DFT results

[DFT (PBEsol)] Zn4SSe3 [P3m1], (11-20) surface, 7.9 Å film: valence band maximum below the vacuum level = 5.93 eV
[HSE12s] tetragonal CsCl2 (110) [I4/mmm, no. 139], 10.0 Å film: valence band maximum below the vacuum level = 6.86 eV
[vdW-DF-C09] monoclinic SnAg2BaS2Se2 (100) [C2, no. 5], 4.1 Å film: valence band maximum below the vacuum level = 5.65 eV
[HSE12] CsRbPdSe2 [Imm2], (010) surface, 19.0 Å film: valence band maximum below the vacuum level = 4.65 eV
[DFT (r2SCAN)] monoclinic Pb3S2Se (010) [C2/c, no. 15], 19.0 Å film: valence band maximum below the vacuum level = 4.49 eV
[DFT (LDA)] rhombohedral ZnCd4SeTe4 (11-20) [R3m, no. 160], 4.5 Å film: valence band maximum below the vacuum level = 5.72 eV
[DFT (PBEsol)] tetragonal Hg2SiTe4 (101) [I-42m, no. 121], 11.1 Å film: valence band maximum below the vacuum level = 5.15 eV
[DFT (r2SCAN)] rhombohedral LaRbSe2 (11-20) [R-3m, no. 166], 8.8 Å film: valence band maximum below the vacuum level = 4.53 eV
[DFT (PBEsol)] SnHg3Se4 [Pmn21], (110) surface, 11.4 Å film: valence band maximum below the vacuum level = 4.72 eV
[SCAN+rVV10] Pb2SnSe3 [Cmmm], (100) surface, 9.1 Å film: valence band maximum below the vacuum level = 4.27 eV
[rev-vdW-DF2] trigonal PbB2O3F2 [P31m, no. 157], two-dimensional structure, 1 layer (remark: doubtful): valence band maximum below the vacuum level = 11.00 eV
[DFT (PBEsol)] PbSeO4 [P21/c], (001) surface, 3.5 Å film: valence band maximum below the vacuum level = 7.27 eV